Crystal & Symmetry & Case & Method & Density of states N(E) averaged over approximately E$_F$ ± 0.4 eV [states/eV per atom] \\
\hline
monoclinic AlZnAuTi & P2/m, no. 10 & - & BEEF-vdW & 0.653 \\
W3Ge & Pm-3n & neutral W-on-Ge antisite, 32-atom cell & rev-vdW-DF2 & 0.525 \\
monoclinic Au$_3$YCa$_2$ & C2/m, no. 12 & hafnium substituting for yttrium, 1-in-4 replacement & HSE06 & 0.494 \\
Sc5Te2 & Cmcm & neutral Sc vacancy (site 2 of 5), 28-atom cell & r2SCAN & 0.900 \\
triclinic VMo$_3$S$_3$Te$_5$ & P1, no. 1 & tungsten substituting for molybdenum (site 1 of 3), 1-in-6 replacement & r2SCAN+SOC & 0.310 \\
MgLa2Ge2 & P4/mbm & neutral Ge-on-Mg antisite, 30-atom cell & r2SCAN+SOC & 0.351 \\
monoclinic TiZrSe$_4$ & P2/m, no. 10 & sodium substituting for zirconium, 1-in-4 replacement & rVV10 & 0.403 \\
tetragonal RhNb & P4/mmm, no. 123 & rhenium substituting for niobium, 1-in-16 replacement & HSE06 & 0.585 \\
niggliite (SnPt) & - & silver substituting for tin, 1-in-16 replacement & r2SCAN & 0.347 \\
D022 Pd$_3$Ta & I4/mmm, no. 139 & scandium substituting for palladium (site 1 of 2), 1-in-27 replacement & optB88-vdW & 0.477 \\
trigonal ZrHf$_2$C$_2$N & P3m1, no. 156 & - & SCAN & 0.161 \\
hexagonal molybdenum mononitride (MoN) & P6$_3$/mmc, no. 194 & neutral molybdenum-site vacancy (site 1 of 2), 32-site supercell & LDA & 0.380 \\